DFT results

Neutral antisite Na on the Rb sublattice in RbNaH₂O₂ (Pm, no. 6) (48 atoms per supercell, pure elements as reference) was studied in PBEsol (remark: doubtful: it includes the strain energy of another functional's geometry), where its formation energy equals 0.18 eV. Neutral antisite Se on the In sublattice (site 3 of 4) in In₄TeSe₂S (P3m1, no. 156) (32 atoms per supercell, pure elements as reference) was studied in SevenNet-l3i5+D3(BJ) (machine-learned potential), where its formation energy equals 0.89 eV.